First-principles data

PBEsol+SOC gives RuNO2F6 (Cmmm) (P = 6 GPa) a largest orbital moment on one atom, in size of 0.039 μB.

TM gives ordered SrS0.2Se0.8 (I4/mmm) (P = 1 GPa) a computed band gap of 2.18 eV.

hybrid DFT (HSE06) gives ScGaF6 (Fm-3m) (same cell size and shape as ScAlF6) a computed smallest direct gap of 9.697 eV.

HSEsol gives KLi2Sb (Pmmn) (same cell size and shape as KLi2As) a computed band gap of 1.48 eV.

DFT (r2SCAN) predicts that Mo2RhCo (Pmmm) (+3.6% [001] uniaxial strain) has a computed band gap of 0.00 eV.

PET-MAD-S 1.6 (machine-learned potential) predicts that GeSi7 (I-42m) (+3% biaxial strain in the (001) plane) has an energy relative to the unstrained cell of 15.93 meV/atom and a mean in-plane stress, positive in tension of 4.048 GPa.

hybrid DFT (HSE06) gives C15 NbCr2 (Fd-3m) (+1.6% [001] uniaxial strain) a computed band gap of 0.00 eV.

hybrid DFT (HSE06) predicts that Zr2N (I41/amd) (remark: without LO-TO splitting) has a top optical phonon of 545 cm-1.